Zr2Fe2Ni5 in C2/m, monoclinic by r²SCAN -> crystallographic density Dx 8.28 g/cm³, ΔE vs. competing phases 36 meV per atom, atomization energy per atom 5.20 eV per atom, total DOS at the Fermi energy 0.56 per eV per atom
beta-GaAlO3 by HSE06 -> κph(300 K) along a from HSE06 Boltzmann transport calculations 18.99 W/m·K, lattice thermal conductivity along the b axis at room temperature from the Boltzmann transport equation with HSE06 35.28 W/m·K, BTE-predicted c-direction phonon thermal conductivity κph at room temperature in HSE06 22.45 W/m·K, HSE06 BTE mean free path Λ50 at 50% thermal conductivity accumulation at room temperature 70.3 nm, directionally averaged lattice thermal conductivity κL of the isotopically pure crystal at room temperature from the HSE06 phonon BTE 26.01 W/m·K, 4ph share of the total scattering rate of heat-carrying phonons at room temperature (HSE06 phonon BTE) 3.0 %